DFT results

regular Si-N bond near the interface of nitrided SiO₂ on the polar faces of 4H-SiC, 1.2 Å into the 4H-SiC from interface 2, the C face, (000-1), of 4H-SiC against nitrided SiO2, total charge 0, reaction: among the atoms of Si-N + H2O, a step that breaks O-H and forms N-H and Si-O by RPBE + transition-state theory with a kT/h prefactor (remark: one path at one site in one model; a more direct path may be much lower; not checked against measurements) → log₁₀ of the forward reaction rate (s⁻¹) including zero-point energy at 125 °C 10.0, log₁₀ of the forward reaction rate (s⁻¹) including zero-point energy at 400 °C 11.4
Si-centred dangling bond with O₂Si back-bonds near the interface of SiO₂ grown on Si(110), 1.4 Å into the amorphous SiO2 from interface 1, total charge 0, reaction: Si-Cl + H2O → Si-OH + HCl by r²SCAN + transition-state theory with a kT/h prefactor (remark: one path at one site in one model; a higher saddle may be missing; not checked against measurements) → log₁₀ of the forward reaction rate (s⁻¹) including zero-point energy at 125 °C -0.9, log₁₀ of the forward reaction rate (s⁻¹) including zero-point energy at 400 °C 5.0, log10(k_reverse [s⁻¹]) at 125 °C, incl. ZPE -2.7, log10(k_reverse [s⁻¹]) at 400 °C, incl. ZPE 3.9